{"compound": "cubic BAs", "space_group": "F-43m", "system": "interstitial F", "method": "DFT-HSE06", "closest fluorine–boron distance, charge state +1 [angstrom]": 1.44, "closest fluorine–boron distance, charge state 0 [angstrom]": 1.42}